r²SCAN+rVV10 predicts that amorphous HfO2, initial OH coverage 6.7 nm⁻², adsorbed HCl amount 1.7 nm⁻² (periodic surface cell, 1.20 nm² in area) (remark: one patch of a glass that a learned potential made) has a Q_Bader (mean) of added H bound to 1 O of 0.62 e and a mean H-O bond length for added H bonded to 1 O of 0.971 angstrom. r²SCAN with half a core hole gives an O atom (neighbours Zn at 1.93 Å (which has 4 O), Zn at 1.94 Å (4 O), Zn at 1.97 Å (4 O), Zn at 2.08 Å (5 O)) in a-InGaZnO (In:Ga:Zn = 1:1:4) (quenched sample no. 1, free of defects, convolved with a 1 eV broadening function, energies calibrated on the observed peak of ZnO) (remark: not checked against measurements; a learned potential made the glass) an O K-edge σ_abs at peak 1 of 4 of 1.01 Mb, an oxygen K-edge photoabsorption cross section at peak 2 of 4 of 1.09 Mb, an O K-edge NEXAFS cross section at the 3rd of 4 maxima of 0.57 Mb and a photoabsorption cross-section σ at O K-edge peak 4 of 4 of 0.52 Mb. HSE06 on r²SCAN geometries gives an O atom (bonded to 1 Ga and 3 Zn; to 1 Ga and 2 Zn without the defect; 2.72 Å from the defect) at an O vacancy holding one H (charge -1; as H on metal; the missing O was bonded to 1 Ga and 2 Zn; nearest metals Zn at 1.8 Å, Zn at 2.1 Å, Zn at 2.7 Å, Zn at 2.7 Å and Ga at 2.9 Å) in amorphous Ga-Zn oxide (Ga:Zn = 1:5) (remark: such values missed their lab check; a learned potential made the glass; metals trap two of the electrons, and in HSE06 such forms are almost never as stable as charge +1) a ¹⁷O quadrupolar coupling constant C_Q of 2.60 MHz. r²SCAN+rVV10 predicts that the reaction O-H* + SiMe3(OMe) → O-SiMe3* + MeOH (SiMe3(OMe) = methoxytrimethylsilane) on amorphous SiO2 with a methylated surface, used as a model of SiOCH, having 2.8 Si-CH3 and 1.4 OH per square nanometer (1.45 nm² of surface per supercell) (remark: one patch of a glass that a learned potential made; the slab may have a lower form) has a Bader charge on the reacting H atom in the transition state of 0.65 e and a Bader charge on the reacting Si atom in the transition state of 3.02 e. RPBE//rev-vdW-DF2 gives scission of surface-bound CH2C(O)CHC(C)O into surface-bound CH2C(CH)O and CCO on Ru(10-11) an activation barrier relative to the adsorbed reactant of 0.83 eV. LAK on r²SCAN geometries predicts that an O atom (bonded to 1 Ga and 2 Zn; to 2 Ga and 1 Zn without the defect; 2.90 Å from the defect) at an O vacancy holding one H (charge +1; as H on metal; the missing O was bonded to 1 In, 1 Ga and 2 Zn; nearest metals Ga at 1.7 Å, In at 2.2 Å, Zn at 2.9 Å, Zn at 3.0 Å and Zn at 3.0 Å) in amorphous In-Ga-Zn oxide (In:Ga:Zn = 3:1:2) (remark: such values missed their lab check; a learned potential made the glass; includes a lasting rearrangement of the glass) has a ¹⁷O quadrupolar coupling constant C_Q of 4.59 MHz. r2SCAN predicts that an O atom (bonded to 1 In, 1 Ga and 2 Zn at 1.84 to 2.17 Å) in amorphous InGaZnO4 (cooled at 270 K/ps) (defect-free, quenched sample 2) (remark: such values missed their lab check; a learned potential made the glass) has a ¹⁷O quadrupolar coupling constant C_Q of -2.36 MHz and an EFG tensor asymmetry of 0.19. HSE06-D3(BJ)//r²SCAN+rVV10 gives the reaction SiH2(g) → SiH2* (addition to dangling bonds; the Si atom bridges the two sites) at the two atoms of the upper terrace's last dimer (bare Si and bare Si) on rebonded SB steps on clean Si(001)-(2×1) (slab model with a 4.73 nm² lateral cell) (remark: not checked against measurements; a structure isn't fully relaxed; the steps were kept buckled, though a level form with spins is lower in some methods) a reaction energy relative to the separated reactants of -3.69 eV. r²SCAN+rVV10 gives one Li atom on free-standing monolayer 1H-MoTe2 with one Te vacancy in the upper face (where it lands from below) a Bader charge of Li of 0.90 e, a Hirshfeld-partitioned spin magnetization on Li of 0.00 μ_B, a net spin moment of 1 μ_B and a shortest lithium–tellurium distance of 2.67 angstrom. ωB97M-V//ωB97X-D3(BJ) gives the gas-phase dissociative electron attachment e⁻ + SnOBr → SnO + Br⁻ (remark: not checked against measurements) an E_th (thermochemical, 0 K) of -1.83 eV. r²SCAN+rVV10 predicts that the reaction O-H* + HfCp2Cl2 → O-Hf(C5H5)Cl2* + CpH (HfCp2Cl2 = dichlorobis(cyclopentadienyl)hafnium) on hydroxylated monoclinic ZrO2(-111), with 4.5 bridging OH per nm² (1.33 nm² cell) (remark: this method missed its lab check on barriers; a higher saddle may lie on the way; a lower path may exist; includes a rearrangement of the surface; other bonds change too) has a ΔE‡ (from the adsorbed state) of 1.14 eV. rev-vdW-DF2//r²SCAN+rVV10 predicts that the reaction Al(Me2amd)* + F* + H(Me2amd)(g) → Al(Me2amd)2* + HF(g) (Me2amd = N,N'-dimethylacetamidinate) at a top Al atom (originally bonded to 3 O and 3 F) on fluorinated α-Al2O3(0001) with 15.3 F/nm² (periodic surface cell, 1.37 nm² in area) (remark: not checked against measurements) has a reaction energy of the ligand's uptake of 0.45 eV. LC-ωPBE-D3(BJ)/SMD//B3LYP-D4 predicts that the breaking of the silicon-silicon bond in Si(SiH3)(OH)F-SiH3 (a molecular model of silicon) by the F⁻ ion in water (plus 3 explicit H2O, etchant conc. 1 M, proceeding associatively) (remark: this method missed its lab check; in ωB97M-V/SMD it lies below a neighboring minimum, so is no barrier from that side) has a first transition-state free energy referenced to the reactants at infinite separation (silicon–fluorine bond formation, 25 °C) of 16.1 kJ/mol. r²SCAN+rVV10 gives an S vacancy near the h-BN/monolayer MoS2 interface (1.5 Å into the 2D MoS2 monolayer from interface 2, 3 Mo nearest neighbours) (remark: one site in one model; shallow levels aren't counted; includes a wider rearrangement of the stack; a broken-symmetry spin state) a q_stable at E_F = E_V(monolayer MoS2) of 0.00 e and a charge state with the lowest formation energy for E_F at the CBM of ML MoS2 of -1 e. transition-state theory on r²SCAN+rVV10 predicts that the reaction Mo(NtBu)2(NMe2)2 → Mo(NtBu)2(NMe2)* + NMe2* (Mo(NtBu)2(NMe2)2 = bis(tert-butylimido)bis(dimethylamido)molybdenum) at a full inhibitor layer of (dimethylamino)trimethylsilane (bound by SiMe3(NMe2) → SiC5H14N* + ½ H2; 2.0 per nm²) on clean (110) facet of Mo (1.54 nm² surface unit cell, gas-phase pressure of 10 Pa) (remark: not checked against measurements; the inhibitors move aside, over an unknown barrier; with estimated vibrations) has a log10 of the attempt frequency for reaction from the adsorbed state in s⁻¹ at 250 °C of 8.5 and a log10 of the rate constant from the adsorbed state in s⁻¹ at 250 °C of -11.9. vdW-DF2 predicts that SiCl4 on an otherwise clean Cu(100) surface (adsorbed without dissociation, 0.99/nm²) (remark: the same calculation in r2SCAN+rVV10 missed its lab check; at best metastable, as a reacted form is lower in r2SCAN+rVV10) has an E_slab+ads − E_slab − E_ads,free of -0.38 eV. PBEsol predicts that Al–vacancy pair on the Ni sublattice in trigonal Ni2Al3 (space group P-3m1) (remark: the same calculation in r2SCAN missed its lab check on diffusion in compounds; a lower path may exist) has a migration barrier in the basal plane of 2.16 eV, an activation energy for diffusion in the basal plane (formation + migration), stoichiometric crystal at 300 °C of 3.21 eV, an activation energy for basal migration, measured from the lowest-lying metastable configuration on the path of 1.98 eV, a migration barrier along c of 2.63 eV and a c-axis diffusion activation energy Q, E_f + E_m, stoichiometric composition at 300 °C of 3.68 eV. rev-vdW-DF2 gives the reaction TiCp(NH)Cl3* → TiCpCl3* + NH* on N/Ti-terminated TiN(100) a Ti-N bond length in the transition state (breaking bond) of 3.92 angstrom, a magnitude of the imaginary frequency at the transition state in the rigid-slab approximation of 37 1/cm, a q_ads(TS), net Bader charge of -1.53 e and a ZPE difference between transition state and initial state of -0.07 eV. r2SCAN gives an O atom (bonded to 2 Ga and 1 Zn; 3.67 Å from the defect) at interstitial H (charge +1; as a hydroxyl; nearest metals Zn at 2.4 Å, Zn at 2.5 Å, Ga at 2.6 Å, In at 2.7 Å and In at 2.8 Å) in a-InGaZnO (In:Ga:Zn = 4:2:3) (remark: not checked against measurements; a learned potential made the glass; without the cell's charged background, about 0.2 eV higher per unit of positive charge; with the core hole its sign may differ) an initial-state contribution to the O 1s binding energy shift from the average over O atoms in the defect-free film of -0.11 eV and an initial-state contribution to the O 1s binding energy shift, referenced to the same atom with no defect present of 0.04 eV. PBEsol on r²SCAN geometries predicts that [0001](10-10) slip in hexagonal Ge (germanium) (space group P6_3/mmc) (slip between atomic layers separated by 2.31 Å) (remark: not checked against measurements) has a γ_us (normal relaxation only) of 1012 mJ/m². r²SCAN+rVV10//rev-vdW-DF2 predicts that adsorbed CH3CH(CH3)NC(CH3)NC(CH2)CH3 on Al-terminated θ-CuAl2(001) (remark: the same calculation in rev-vdW-DF2 missed its lab check) has a formation energy E_f with respect to gaseous CH4, NH3 and H2 of 6.42 eV. r²SCAN+rVV10//rev-vdW-DF2 predicts that the reaction Ir(EtCp)(cod)* → Ir(cyclo[C(CHCH3)CHCHCHCH])(cod)* + H* on Ir(111) precovered with 0.6 (EtCp) per nm² (1.61 nm² cell, cod: 1,5-cyclooctadiene) (remark: the same calculation in rev-vdW-DF2 missed its lab check on clean surfaces' barriers) has an activation barrier relative to the adsorbed reactant of 0.69 eV. transition-state theory on rev-vdW-DF2//r²SCAN+rVV10 gives the etch step *Al + *NH2 + HF(g) + HF(g) → *Al-F + HF(g) + NH3(g) (HF turning NH2 into NH3, with a second HF as the proton's relay) on AlN(10-10) passivated with a single NH2 on every outermost Al and a single H on every outermost N (simulation box with 0.93 nm² in-plane area) (remark: not checked against measurements; a higher saddle may lie on the way; the saddle covers only a later part of the step) a log₁₀[k(25 °C)/s⁻¹] for crossing the barrier from the path's starting point of 2.6, a log₁₀[k(250 °C)/s⁻¹] for crossing the barrier from the path's starting point of 6.8 and a log₁₀[k(600 °C)/s⁻¹] for crossing the barrier from the path's starting point of 9.0. r²SCAN-D4//PBE0-D3(BJ) gives the gas-phase reaction AlH2(OiPr) → AlH2 + OiPr (remark: not checked against measurements) a bond dissociation enthalpy, ΔH_298 of 461.2 kJ/mol.